SOCl2 adsorbed on α-cristobalite SiO2(101) with 2.4 × 10¹⁴ OSiMe3 and 2.4 × 10¹⁴ OH per cm², coverage 0.61 per nm², reacted: CH3SOCl2 (with CH3 from the surface, on Si); HSE06-D3//r²SCAN+rVV10 (remark: not checked against measurements; one of several forms of this termination; other products may be lower); E_ads for reactive adsorption from the gas phase (negative if exothermic) -0.85 eV
a shorted capacitor of polar (Pca21) Hf0.5Zr0.5O2 (111) between Ru(0001) electrodes, 6 cation planes thick, ordered alloy, hcp Ru strained to fit the film, abrupt single-domain model, polarization counted from cubic fluorite, with 1/2 O removed and 1/2 F added for each outermost cation at its top interface, polarized away from the top interface; r²SCAN+rVV10 (remark: not checked against measurements); zero-field OOP polarization of the mid-film geometry (ref. cubic fluorite) 36.3 μC cm⁻²; dielectric displacement at the film centre 37.7 μC cm⁻²; strain normal to the interface at the film's mid-thickness, taking bulk with the same in-plane lattice as zero -0.1 %; mean bulk cation–anion polar displacement along the out-of-plane direction 0.17 Å
4H-SiC, carbon-carbon pair (C_{Si}–C_{i}), 4H polytype, charge -1, Cs symmetry, local vibrational mode: the 2nd highest of 2; PBEsol at r²SCAN's lattice; harmonic frequency ω 1105 cm⁻¹
isolated system of one neutral copper atom and one neutral krypton atom, lowest electronic state found, spin-unrestricted; scalar-relativistic r²SCAN; ⟨S²⟩(R = 0.25 Å) 0.76; ⟨S²⟩(R = 0.3 Å) 0.75; ⟨S²⟩(R = 0.35 Å) 0.76; ⟨S²⟩(R = 0.4 Å) 0.76; ⟨S²⟩(R = 0.45 Å) 3.75; ⟨S²⟩(R = 0.5 Å) 0.76
single Ga atom on free-standing pristine h-BN monolayer, where it lands; r²SCAN+rVV10 (remark: this method missed its lab check); atom–sheet distance, measured from the sheet's mid-plane 2.74 Å
bare molybdenum(110), reaction MoO2Cl2 → MoOCl2* + O* at a full inhibitor layer of N,N-dimethylaniline (bound by PhNMe2 → C8H10N* + ½ H2; 2.0 per nm²), 1.54 nm² cell; rev-vdW-DF2//r²SCAN+rVV10 (remark: not checked against measurements; an unconfirmed saddle); TS energy relative to separated reactants -2.09 eV; ETS − EIS, with the adsorbed state as initial state (IS) 0.55 eV; ΔETS = ETS(with inhibitor) − ETS(without inhibitor), best site on each surface 2.55 eV
α-AlF3(01-12) at its fivefold site, reaction Al* + 3 F* + CH4(g) → Al vacancy + AlF2(CH3)(g) + HF(g) at a top Al atom (originally bonded to 5 F), 1.92 nm² cell; rev-vdW-DF2//r²SCAN+rVV10 (remark: r2SCAN+rVV10 missed its lab check on which materials etch); energy of the overall reaction per atom removed 6.43 eV
Si-terminated NbSi2(10-12) slab with adsorbed cyclo[CH(Si)CHCHCHCH]; RPBE//rev-vdW-DF2 (remark: the same calculation in rev-vdW-DF2 missed its lab check); E_f [SiH4(g)/CH4(g)/H2(g) reference] 6.28 eV
gas-phase dissociative electron attachment e⁻ + GeMe3(NEtMe) → GeMe2(NEtMe) + CH3⁻; PBE0-D3(BJ)//ωB97X-D3(BJ) (remark: not checked against measurements); thermochemical threshold at 0 K 3.23 eV
a-Ta2O5, reaction Ta-O + NH3 → Ta-NH2 + H-O of one molecule with one Ta-O bond, at one 2.13 Å bond picked as typical, with the attacked Ta bonded to 6 O, and the leaving O to 3 Ta at angles of 98° and 147° to the bond, at the transition state; r²SCAN+rVV10 (remark: a learned potential made the glass; the attacked bond doesn't fully break); Ta–O distance for the scissile bond (attacked to departing atom) 2.54 Å; internuclear distance r between the attacked tantalum and the nitrogen of the attacking molecule 1.99 Å; N(molecule)–H(transferred) distance 1.69 Å; distance between the leaving O and the transferred H 1.04 Å
CCCCC on the mixed aluminum/nickel-terminated NiAl (110) surface; RPBE//rev-vdW-DF2 (remark: the same calculation in rev-vdW-DF2 missed its lab check); formation energy with CH4(g) and H2(g) as reference states 11.15 eV
CH2(a) → CH(a) + H(a) on the Al-terminated (100) face of RuAl; harmonic transition-state theory on RPBE//rev-vdW-DF2; log10 k_fwd (s⁻¹) at 200 °C -2.8; log10 k_fwd (s⁻¹) at 300 °C 0.0; log10 k_fwd (s⁻¹) at 400 °C 2.0; log10 of the reverse rate constant in s⁻¹ at 300 °C, per site at unit coverages 3.8